Calculated properties

[r²SCAN] a-InGaZnO₄ cooled at a rate of 3 × 10¹² K/s, In atom (neighbours O at 2.15, 2.20, 2.27, 2.28, 2.32 and 2.42 Å; nearest metal Zn at 3.16 Å; 2.58 Å from the defect) at an O vacancy (charge +1; the missing O was bonded to 3 In and 1 Zn; nearest metals In at 2.1 Å, Zn at 2.2 Å, In at 2.6 Å, In at 3.1 Å and In at 3.3 Å) (remark: not checked against measurements; a learned potential made the glass; it may ionize in a larger cell; this method's Ga and In couplings were 30 to 70% too small in two measured radicals; the isotropic part lacks core polarization; this form is never the stable one in HSE06): isotropic part of the ¹¹⁵In hyperfine tensor = 534 MHz, A_min(¹¹⁵In) (hyperfine principal value of smallest magnitude) = 528 MHz, principal hyperfine parameter Aii of ¹¹⁵In (second largest in magnitude) = 529 MHz, principal ¹¹⁵In hyperfine coupling constant of greatest magnitude = 546 MHz